1. Mg4ZnIn5 [P-1]: PBEsol volume 22.0 Å3/atom
2. FeMnPtPd2Ni3 [Pm, No. 6]: HISS (remark: doubtful: the cell isn't fully relaxed) volume 14.2 Å3/atom
3. RbTl2NbSe4 [I-42m, No. 121]: PBEsol volume 31.1 Å3/atom
4. Cs4Pb4I3Cl9 [Pm]: PET-MAD-S 1.6 (machine-learned potential) volume 37.3 Å3/atom